Al3PN2 (Cmc21) | PBEsol | transverse speed of sound in a polycrystal: 5.153 km/s | elastic Debye temperature: 726.8 K
SnSi6C7 (R3m), -1.2% [0001] uniaxial strain | PBEsol | lattice constant a: 3.153 Å | lattice constant c: 53.64 Å | density: 4.005 g/cm³ | mean distance to the nearest neighbour: 1.882 Å | shortest distance from Si to its first shell of neighbours: 1.829 Å | longest distance from Si to its first shell of neighbours: 1.919 Å
Ag-In compound Ag3In (Pm-3m), using the Cd3In cell parameters | LDA | calculated band gap: 0.00 eV
scandium aluminum nitride ScAl2N3 (P6_3mc), shear strain of +2.25% between the [1-100] and [11-20] directions | PBEsol (remark: without LO-TO splitting) | highest zone-center phonon frequency: 809 cm-1
NbOBrI, freestanding sheet, isotropic in-plane strain of +1.5% | PBE0@PBE | ionization energy: 6.18 eV
TaBSn2 (P3m1) | rSCAN | volume: 20.9 Å³/atom
yttrium gallium aluminum nitride YGaAlN3 (Cc) | PET-MAD-S 1.6 (machine-learned potential) | energy relative to the Cm order with 57% unlike pairs: -2.038 meV/atom
La2PN (P4/mmm) | HSE06 | calculated smallest direct gap: 0.194 eV
indium gallium sulfide InGaS2, freestanding sheet, εyy = +3%, other strain components zero, y in-plane and ⊥ shortest lattice vector | PBE+D3(BJ) (remark: doubtful) | ionization energy: 6.11 eV
Al3As2Sb (Imm2), -1% [010] uniaxial strain | MACE-MPA-0 (machine-learned potential) | lowest optical phonon at the zone centre (negative if imaginary): 78.87 cm⁻¹
SiGe (Pmma), +0.5% (001) biaxial strain | PET-OMat-S (machine-learned potential) | lowest optical phonon at the zone centre (negative if imaginary): 103.5 cm⁻¹
tungsten molybdenum boride WMoB4 (P6_3mc) | PBEsol | density of states within about 0.4 eV of the Fermi level: 0.287 states/eV per atom | energy relative to the P-3m1 order with 14% unlike pairs: -0.345 meV/atom
cubic CsPbBr3 (Pm-3m) | r2SCAN | mean electron effective mass: 0.23 m_e
copper cobaltite spinel, +0.8% (001) biaxial strain | PBE | density: 6.055 g/cm³ | mean distance to the nearest neighbour: 1.924 Å | shortest distance from O to its first shell of neighbours: 1.915 Å | longest distance from O to its first shell of neighbours: 1.973 Å | strain normal to the (001) plane: -1.182 %
cadmium zinc telluride Cd2ZnTe3 (I-4m2) | PET-OMAD-S+D3(BJ) (machine-learned potential) | lowest optical phonon at the zone centre (negative if imaginary): 33.85 cm⁻¹
gallium aluminum antimonide GaAlSb2 (P3m1) | r2SCAN (remark: doubtful: it includes the strain energy of another functional's geometry) | formation energy: -0.25 eV/atom
cadmium magnesium zinc selenide CdMgZn2Se4 (P-42m), +2.4% (110) biaxial strain | SCAN | mean electron effective mass: 0.13 m_e
SnSSe (P2/m) | PBE+D3(BJ) | lattice constant a: 5.931 Å | lattice constant b: 3.756 Å | lattice constant c: 6.492 Å | density: 5.275 g/cm³ | mean distance to the nearest neighbour: 2.639 Å | β of the conventional cell: 90.65 °
molybdenum tungsten nitride Mo3W5N8 (P-3m1) | PBE (remark: doubtful: the cells may differ in a second way, such as a distortion that only some of them made, so their differences needn't come from the stated change) | volume: 10.2 Å³/atom
diindium pentatelluride (In2Te5) (I4/m) | PET-OMat-S+D3(BJ) (machine-learned potential) | formation energy: -0.20 eV/atom; vs measured: In2Te5 (phase not stated): formation enthalpy = -175.3 kJ/mol (298.15 K)
SrPbNb2O6 (P4/mmm), +1% biaxial strain in the (001) plane | PBE | density of states within about 0.2 eV of the Fermi level: 0.332 states/eV per atom | energy relative to the unstrained cell: 2.930 meV/atom | mean in-plane stress, positive in tension: 3.354 GPa
GaInAsBi (P3m1), +1% (11-20) biaxial strain | LDA | calculated band gap: 0.00 eV
Hf3ZrS8 (Pmm2) | SevenNet-l3i5+D3(BJ) (machine-learned potential) | formation energy: -1.49 eV/atom
gallium aluminum nitride GaAlN2 (R3m) | PBE0@PBE | calculated band gap: 4.67 eV